DFT results

With DFT-LDA, we obtain for a sheet of WS2 a theoretical band gap Eg of 2.00 eV.
With DFT (PBE), we obtain for monoclinic SnPbSeTe (P2/m) (1 + 1 superlattice) a theoretical band gap Eg of 0.00 eV.
With rSCAN, we obtain for a sheet of MoS2 (two layers, turned 180°, S over a hollow) a theoretical band gap Eg of 1.35 eV.
Calculations on a sheet of InS (two layers, turned 180°, S over In) with hybrid DFT (HSE06) yield a theoretical band gap Eg of 2.30 eV.
Calculations on rhombohedral BiAlO3 (R3c) with DFT (r2SCAN) yield a theoretical band gap Eg of 3.36 eV.
Calculations on rhombohedral CuRh (R-3m) (1 + 1 superlattice) with WC yield a theoretical band gap Eg of 0.00 eV.
Calculations on orthorhombic NaAuO (Cmme) with HSE06@PBE yield a theoretical band gap Eg of 3.06 eV.
With MS2, we obtain for a sheet of CoTe2 (two layers, parallel, Te over a deeper Te) a theoretical band gap Eg of 0.00 eV.